DFT results

SiC (F-43m), Pb substituting for Si at the (110) antiphase boundary, with an in-plane translation away from the ideal structure, q = 0 by PBEsol on r²SCAN geometries (remark: not checked against measurements; the reference site may not be converged) → segregation energy on the site near the fault that is lowest in r2SCAN but not in this method, negative if bound -0.312 eV
V_O + H near the interface of m-HfO2(001) on amorphous SiO2, defect depth 2.5 Å from interface 1, host m-HfO2 by TASK (remark: one site in one model; the passivant doesn't stay bonded at the defect; a nearby site is lower; a lower state of another sort isn't counted; its depth differs with its charge; the same calculation in HSE06 missed its lab check) → thermodynamic transition level ε(+3/+1) referenced to the valence band maximum of monoclinic HfO2 2.26 eV
N_O with added H near the a-HfO2/a-In2O3 interface, 5.5 Å into the a-In2O3 from interface 1 by HSE06 hybrid DFT (remark: one site in one model; includes a wider rearrangement of the stack; an unsure charge correction; the passivant doesn't stay bonded at the defect; not checked against measurements) → H binding energy relative to interstitial H 4.9 Å into a-In2O3, positive if bound, EF at the VBM of a-In2O3 0.12 eV, Eb(H) referenced to H interstitial 4.9 Å inside a-In2O3, bound > 0, EF = midgap of a-In2O3 0.12 eV, Eb(H) referenced to H interstitial 4.9 Å inside a-In2O3, bound > 0, EF = EC of a-In2O3 0.12 eV
Ni5Al3 (Cmmm), N_i–V_Ni complex, V_Ni on Wyckoff 4e, a < b by LAK + defect scattering theory (remark: not checked against measurements) → average residual resistivity per at.% over crystal directions, dilute limit 41.4 μΩ cm per at.%
W-site Re in amorphous W50Si20N30, averaged over sites by PBEsol on r²SCAN geometries (remark: not checked against measurements; a learned potential made the glass) → E_f of the substitutional defect relative to bulk Re and bulk W 0.43 eV
Ni2Al3 (P-3m1), Ta on Ni's site by r2SCAN meta-GGA (remark: not checked against measurements; may not be converged with the cell's size) → solution energy of Ta relative to bulk Ta and bulk Ni 4.12 eV
the reaction SiH4* → SiH3* + H* on Ni/Si-terminated NiSi(111) precovered with 1.9 dmap per nm², 1.54 nm² cell, dmap: 1-dimethylamino-2-propoxide by r²SCAN+rVV10//rev-vdW-DF2 (remark: the same calculation in rev-vdW-DF2 missed its lab check on clean surfaces' barriers; an adsorbed state may be short-lived; the layer has a lower arrangement that the search missed) → reaction barrier measured from the adsorbed reactant 0.41 eV
ordered Hf0.5Zr0.5O2 (Pc), F_O–Ta_Hf complex, polar orthorhombic phase, Hf and Zr in alternate (001) planes, charge -1, spin 1/2, on the O site with 2 Hf and 2 Zr at a mean 2.19 Å, about C1 symmetry, nucleus: Ta with 6 O at 1.99 to 2.42 Å and 1 Zr at 2.91 Å, part of the defect and with the most spin by r²SCAN on HSE06 geometries (remark: this charge is never the stable one) → spin-up minus spin-down electron count in the atom's Voronoi cell 0.547 electrons